compound & symmetry & case & functional & remark & result \\
\hline
ordered Mg$_{0.5}$Hg$_{0.5}$O & #166 & O-site vacancy ($\mathrm{V_{O}}$) & r2SCAN with HSE06 band edges & further charges may be stable & number of unpaired electrons in the +2 charge state 0.00; number of unpaired electrons in the +1 charge state 1; number of unpaired electrons in the 0 charge state 0.00 \\
chalcopyrite BeSnP$_2$ & - & antisite Be on the Sn sublattice ($\mathrm{Be_{Sn}}$) & r2SCAN with HSE06 band edges & further charges may be stable & number of unpaired electrons in the -1 charge state 1; number of unpaired electrons in the -2 charge state 0.00 \\
BaZn$_3$V$_2$O$_8$(OH)$_2$ & #166 & Mo incorporated on the vanadium sublattice ($\mathrm{Mo_{V}}$) & r2SCAN with HSE06 band edges & By its imaginary polar vibration the perfect crystal would distort at 0 K, and these numbers are for the undistorted form & number of unpaired electrons in the +1 charge state 0.00; number of unpaired electrons in the 0 charge state 1 \\
monoclinic wolframite scandium niobate & - & N incorporated on the O sublattice ($\mathrm{N_{O}}$), site 4g at 0.28 0.39 0.06 & r2SCAN with HSE06 band edges & further charges may be stable & number of unpaired electrons in the +3 charge state 0.00; number of unpaired electrons in the 0 charge state 1; number of unpaired electrons in the -1 charge state 0.00 \\
barium tetratitanate & #59 & Mn incorporated on the Ti sublattice ($\mathrm{Mn_{Ti}}$), site 4e at 0.25 0.63 0.25 & r2SCAN with HSE06 band edges & further charges may be stable & number of unpaired electrons in the 0 charge state 3; number of unpaired electrons in the -1 charge state 4; number of unpaired electrons in the -2 charge state 5 \\
Ti$_2$O(PO$_4$)$_2$ & #2 & Ga incorporated on the Ti sublattice ($\mathrm{Ga_{Ti}}$), site 2i at 0.14 0.38 0.31 & r2SCAN with HSE06 band edges & further charges may be stable & number of unpaired electrons in the 0 charge state 1; number of unpaired electrons in the -1 charge state 0.00 \\
BaSb$_2$B$_2$O$_7$ & #155 & F incorporated on the O sublattice ($\mathrm{F_{O}}$), site 3b at 0 0 0.5 & r2SCAN with HSE06 band edges & further charges may be stable & number of unpaired electrons in the +1 charge state 0.00; number of unpaired electrons in the 0 charge state 1 \\
ordered Sn$_{0.5}$Ge$_{0.5}$O$_2$ & #65 & Ge-site vacancy ($\mathrm{V_{Ge}}$) & r2SCAN with HSE06 band edges & - & number of unpaired electrons in the -3 charge state 1; number of unpaired electrons in the -4 charge state 0.00 \\